Calculated properties

With DFT-LDA, we obtain for hcp Cu (101̄1) (3.9 Å thick) (remark: doubtful: it includes the strain energy of another functional's geometry) a surface energy per unit area of 1.9 J/m^2. In experiments on Cu (Fm-3m), the mean surface energy is 1.65 J/m² (solid-vapour).

With GGA-PBE, we obtain for a (100) thin film of HfTiGeSi₃ (~9 Å thick, indexed on the ordered crystal's axes, outermost Ge replaced by Pt) a calculated bandgap of 0.0 eV.